r²SCAN gives CaAuInAl (C2/m) a volume-normalised absorption cross-section of a small spherical particle in water over 400–700 nm of 13 μm²/μm³ and a volume-normalised absorption cross-section of a small spherical particle in water over 700–1350 nm of 5.8 μm²/μm³.
r²SCAN gives Ba2Pd6ZnGa (C2/m) a volume-normalised absorption cross-section of a small spherical particle in water over 400–700 nm of 16 μm²/μm³ and a volume-normalised absorption cross-section of a small spherical particle in water over 700–1350 nm of 6.3 μm²/μm³.
r²SCAN gives MgPt2Sn2 (Pmmn) a volume-normalised absorption cross-section of a small spherical particle in water over 400–700 nm of 20 μm²/μm³ and a volume-normalised absorption cross-section of a small spherical particle in water over 700–1350 nm of 4.8 μm²/μm³.
r²SCAN predicts that BaCaCu2P2 (P-3m1) has a volume-normalised absorption cross-section of a small spherical particle in water over 400–700 nm of 9.9 μm²/μm³ and a volume-normalised absorption cross-section of a small spherical particle in water over 700–1350 nm of 1.5 μm²/μm³.
r²SCAN predicts that Sr2PtZn2 (C2/m) has a volume-normalised absorption cross-section of a small spherical particle in water over 400–700 nm of 27 μm²/μm³ and a volume-normalised absorption cross-section of a small spherical particle in water over 700–1350 nm of 7.3 μm²/μm³.
r²SCAN predicts that ScHfAl2 (Cmmm) has a volume-normalised absorption cross-section of a small spherical particle in water over 400–700 nm of 17 μm²/μm³ and a volume-normalised absorption cross-section of a small spherical particle in water over 700–1350 nm of 6.1 μm²/μm³.
r²SCAN gives SrPd4Zn2Al (R-3m) a volume-normalised absorption cross-section of a small spherical particle in water over 400–700 nm of 31 μm²/μm³ and a volume-normalised absorption cross-section of a small spherical particle in water over 700–1350 nm of 4.3 μm²/μm³.
r²SCAN gives SrPdSi (P213) a volume-normalised absorption cross-section of a small spherical particle in water over 400–700 nm of 18 μm²/μm³ and a volume-normalised absorption cross-section of a small spherical particle in water over 700–1350 nm of 6.5 μm²/μm³.